Calculated properties

With rev-vdW-DF2, we obtain for cyclo[C(CHCH2)CHCHCHCH]* → cyclo[C(CHCH)CHCHCHCH]* + H* on Ir(111) (remark: this method missed its lab check) an activation barrier from the adsorbed reactant of 0.71 eV.
With RPBE//rev-vdW-DF2, we obtain for the reaction MoHCp2* → MoH(Cp)* + (Cp)* on Mo(321) an activation barrier from the adsorbed reactant of 0.16 eV.
With rev-vdW-DF2, we obtain for the reaction RhCp(CO)2* → RhCp(CO)* + CO* on Rh(111) precovered with 5.1 H per nm² (surface cell area 1.57 nm²) (remark: this method missed its lab check on clean surfaces' barriers) an activation barrier from the adsorbed reactant of 0.08 eV, an energy of the transition state relative to the gas-phase reactant of -3.05 eV and an energy of the transition state less that on the clean surface, both relative to the gas of 0.08 eV.
With optB88-vdW//rev-vdW-DF2, we obtain for cyclo[CH2CH2CH2CH2CH2CH2CHCH]* → cyclo[CH2CH2CH2CHCH2CH2CHCH]* + H* on Cu(111) (remark: the same calculation in rev-vdW-DF2 missed its lab check) an activation barrier from the adsorbed reactant of 1.62 eV and an energy of the transition state relative to the gas-phase reactant of 0.72 eV.
Calculations on the dissociation of adsorbed Al(N(CH3)2)3I into adsorbed Al(N(CH3)2)3 and I on Al-terminated Al3Ti(110) with rev-vdW-DF2 (remark: this method missed its lab check) yield an activation barrier from the adsorbed reactant of 0.66 eV.
With rev-vdW-DF2, we obtain for the reaction N2H4* → NH2NH* + H* on Ru(10-11) (remark: this method missed its lab check) an activation barrier from the adsorbed reactant of 0.73 eV and an energy of the transition state relative to the gas-phase reactant of -1.10 eV.
Calculations on the decomposition of adsorbed SiH3OC(CH3)(CHC(CH3)(O)) to adsorbed SiH2OC(CH3)(CHC(CH3)(O)) and an adsorbed hydrogen atom on the silicon-terminated (011) surface of IrSi (indexed with b < a < c) with RPBE//rev-vdW-DF2 (remark: a lower, chelated state may have been missed; the saddle has no imaginary mode on a rigid slab; it probably has a faster way to split; the saddle is mainly another motion than the bond's breaking) yield an activation barrier from the adsorbed reactant of 0.02 eV.
Calculations on the reaction cyclo[CH(SiI3)CHCHCHCH]* → (Cp)* + SiI3* on Si-terminated NbSi2(10-12) with r2SCAN+rVV10//rev-vdW-DF2 (remark: the same calculation in rev-vdW-DF2 missed its lab check) yield an activation barrier from the adsorbed reactant of 1.05 eV and an energy of the transition state relative to the gas-phase reactant of -0.68 eV.